We ran DFT (r2SCAN) on AcAsO3 in P21/m, #11 and found that its m*_DOS (electrons) is 2.1 mₑ, its N_C (300 K) is 7.7e+19 cm⁻³, its energy difference between the first and second conduction bands is 0.84 eV, its hole mass is 1.3 mₑ, its hole DOS effective mass is 2.8 mₑ and its N_V (300 K) is 1.2e+20 cm⁻³.
We ran DFT (r2SCAN) on silver nitrate in R-3c, #167 and found that its m*_DOS (electrons) is 4.4 mₑ, its N_C (300 K) is 2.3e+20 cm⁻³, its energy difference between the first and second conduction bands is 0.00 eV, its hole mass is 3.1 mₑ, its hole DOS effective mass is 6.6 mₑ and its N_V (300 K) is 4.3e+20 cm⁻³.
When CuMoO6Te in P-421m, #113 is calculated with r2SCAN+rVV10, the m*_DOS (electrons) is 3.8 mₑ, the N_C (300 K) is 1.9e+20 cm⁻³, the separation between the lowest conduction band and the next one of the same spin is 0.00 eV, the separation between the spin-up and spin-down conduction band minima is 2.08 eV, the hole mass is 3.3 mₑ and the hole DOS effective mass is 5.5 mₑ.
When CeHo3Na4S8 in R-3m, #166 is calculated with DFT (r2SCAN), the m*_DOS (electrons) is 0.79 mₑ, the N_C (300 K) is 1.8e+19 cm⁻³, the separation between the lowest conduction band and the next one of the same spin is 0.00 eV, the separation between the spin-up and spin-down conduction band minima is 0.05 eV, the hole DOS effective mass is 19 mₑ and the N_V (300 K) is 2e+21 cm⁻³.